Computed values

Crystal  Symmetry  System  Theory  Magnetic ions' share of the states at the poorer edge of the gap by DMFT, taken as 0 if there is no gap or a wide band sets it [%]
Heusler Co₂FeGe  -  double counting: fixed, kelvin: 600  r2SCAN+DMFT at 600 K with a fixed double counting  0.00
monoclinic CsTi₃O₆  C2/m  double counting: fixed, kelvin: 600  r2SCAN+DMFT at 600 K with a fixed double counting  0.00
orthorhombic HfFeSi  Pnma  double counting: fixed, kelvin: 600  r2SCAN+DMFT at 600 K with a fixed double counting  0.00
cubic TaCo₂Zn  Fm3̄m  double counting: fixed, kelvin: 600  r2SCAN+DMFT at 600 K with a fixed double counting  0.00